Within HSE06, Zn2InPS2 [Imm2, orthorhombic] is found to have a calculated band gap of 2.27 eV.

AgZn2GaSe4 [I-42m] was studied in HSE06, where its calculated band gap equals 1.84 eV.

Within G0W0 with spin-orbit coupling, the lead niobium oxide PbNb2O6 [P-3, trigonal] is found to have a calculated band gap of 3.99 eV.

ordered Ge0.75Si0.25S2 [P-42m, tetragonal] was studied in HSE06, where its calculated band gap equals 2.19 eV.

In experiments on Ca5Mg4V6O24 (Ia-3d), the optical gap is 2.59 eV (powder, undoped, UV-vis diffuse reflectance). the calcium magnesium vanadium oxide Ca5Mg4V6O24 [I4122, tetragonal] was studied in r2SCAN+U, where its calculated band gap equals 3.56 eV.

Within r2SCAN, intermetallic TiRuBeSn [F-43m, cubic] is found to have a calculated band gap of 0.54 eV.

Within HSE06, (C2H6)(CH4)(HCl)2(PCl2F) [P1] is found to have a calculated band gap of 6.07 eV.

the lithium thallium telluride LiTlTe2 [I-42d, tetragonal] was studied in HSE06, where its calculated band gap equals 1.37 eV.

Ba2Ge [Pnma] was studied in HSE06, where its calculated band gap equals 0.31 eV.

Within HSE06, ordered Cd0.5Zn0.5As2 [P21/c, monoclinic] is found to have a calculated band gap of 1.00 eV.

CdGeSe3 [C2221, orthorhombic] was studied in r2SCAN+rVV10, where its calculated band gap equals 1.81 eV.

Within HSE06+D3, Li2VTe2 [R-3m] is found to have a calculated band gap of 2.52 eV.